Calculated properties

At the r2SCAN level, Li5GeP3 (space group P2_1/c, No. 14) shows a shortest Ge–P bond length of 2.30 Å and a shortest Li–P bond length of 2.48 Å.
At the HSE06 level, Mo2GaTlO8 (space group P-3m1, No. 164) shows a calculated smallest direct band-gap energy E_g,dir of 5.35 eV, a calculated fundamental gap including spin–orbit effects of 5.25 eV and a calculated lowest direct bandgap including spin-orbit interaction of 5.30 eV.